Computed values

InGaZnO4 (P2/m), Zn on Ga's site next to interstitial H, Ga and Zn ordered in rows, charge +1, spin 1/2, about C1 symmetry, nucleus: In with 6 O at 2.15 to 2.24 Å, 4.66 Å from the atom with the most spin by DD-PBE0 on HSE06 geometries → CQ(¹¹⁵In) 187 MHz, atomic spin population (Voronoi partitioning) -0.001 electrons
bixbyite In2O3 (Ia-3), Na on In's site, charge -1, spin 1/2, on the In site with 6 O at a mean 2.18 Å, about C1 symmetry, nucleus: In with 6 O at 2.08 to 2.40 Å, 2.4 Å from the atom with the most spin by DFT-HSE06 (remark: this charge is never the stable one) → CQ(¹¹⁵In) 130 MHz, EFG asymmetry parameter η 0.33, atomic spin population (Voronoi partitioning) -0.007 electrons, site-projected net spin of s character (PAW sphere) -0.009 electrons, integrated p spin density inside the atomic PAW sphere -0.007 electrons, atomic d spin population ρd (PAW sphere) 0.006 electrons
monoclinic hafnium(IV) oxide (P2₁/c, #14), In replacing Hf, charge 0, spin 1/2, about C1 symmetry, nucleus: In with 7 O at 2.09 to 2.49 Å, part of the defect, 2.49 Å from the atom with the most spin by r2SCAN on HSE06 geometries (remark: a lower, rearranged state exists) → CQ(¹¹⁵In) 156 MHz, atomic spin population (Voronoi partitioning) 0.001 electrons